DFT results

compound  space group  theory  electron DOS effective mass [m₀]  conduction-band effective DOS at 300 K [per cm³]  energy offset of the second conduction band from the first [eV]  mh [m₀]  mdh* [m₀]  effective valence band density of states (300 K) [per cm³]
FeTeS  Pmn2₁, No. 31  r2SCAN meta-GGA  0.89  2.1e+19  0.36  0.81  1.2  3.5e+19
Ra₂BiTaO₆  C2/m, No. 12  r2SCAN meta-GGA  1.5  4.8e+19  0.12  0.40  0.95  2.3e+19